cubic ordered Ga0.75Al0.25P [P-43m, no. 215], Cd substitutional on Al, chemically ordered alloy by HSE06 → distance from the Cd atom to its nearest neighbour, P (charge 0) 2.47 Å, displacement of the Cd atom from the lattice site (charge 0) 0.05 Å, distance from the Cd atom to its nearest neighbour, P (charge -1) 2.49 Å, displacement of the Cd atom from the lattice site (charge -1) 0.01 Å